DFT (r2SCAN) gives a (001)-oriented m-zirconia surface (5.2 Å thick film) (remark: doubtful: it includes the strain energy of another functional's geometry) a specific surface energy of 1.4 J/m2. Experiment gives ZrO2 (monoclinic, P21/c) a mean surface energy of 2.9 J/m² (surface enthalpy, hydrated surface, averaged over facets, calorimetry on nanoparticles).
EAM (force field) predicts that the (100) surface of Ta5Pt [C2/m] (19.3 Å film) has a specific surface energy of 2.5 J/m2.
DFT (r2SCAN) predicts that a (11-20)-oriented trigonal As2 B1 Ga1 surface [P3m1, No. 156] (11.0 Å thick film) has a specific surface energy of 0.4 J/m2.
DFT (PBEsol) predicts that a (010)-oriented monoclinic At1 Ba2 N2 surface [C2/c, No. 15] (8.8 Å thick film) has a specific surface energy of 0.4 J/m2.
DFT (r2SCAN) predicts that the (010) surface of RuCoNi [Pmm2] (5.3 Å film) (remark: doubtful: it includes the strain energy of another functional's geometry) has a specific surface energy of 2.8 J/m2.
PET-OMat-S (machine-learned potential) gives a (110)-oriented cubic rubidium silver rhodium chloride Rb2AgRhCl6 surface [Fm-3m, No. 225] (10.5 Å thick film) a specific surface energy of 0.2 J/m2.
vdW-DF-cx gives a (100)-oriented orthorhombic cadmium zinc oxide CdZnO2 surface [Pna21, No. 33] (14.7 Å thick film) (remark: doubtful: it includes the strain energy of another functional's geometry) a specific surface energy of 1.2 J/m2.
HISS predicts that a (110)-oriented tetragonal tantalum ruthenium silicide TaRu5Si4 surface [P4/mmm, No. 123] (8.2 Å thick film) (remark: doubtful: it includes the strain energy of another functional's geometry) has a specific surface energy of 2.4 J/m2.